Formula & Space group & Theory & Remark & Energy of mixing from VCuAs and VReAs in the P4/nmm structure [meV/atom] \\
\hline
V2ReCuAs2 & Imma & LAK & doubtful: it includes the strain energy of another functional's geometry & -39.50 \\